Calculated properties

Within MACE-MPA-0 (machine-learned potential), Al4As2CdSb2Se (Pm, #6) is found to have an energy of mixing from CdAl4As4Se and CdAl4Sb4Se in the R3m structure of 21.53 meV/atom.
Al4AsCdSb3Se (Pm, #6) was studied in B1WC (remark: doubtful: it includes the strain energy of another functional's geometry), where its energy of mixing from CdAl4As4Se and CdAl4Sb4Se in the R3m structure equals 14.66 meV/atom.